DFT results

compound	symmetry	method	bulk modulus B<sub>0</sub> [GPa]
ZnFeO<sub>2</sub> (zinc iron oxide)	Fdd2	r2SCAN+U	133